When the tetragonal Ti5Te4(110) surface in #87 is calculated with RPBE, the adsorption energy of H by RPBE is -0.47 eV.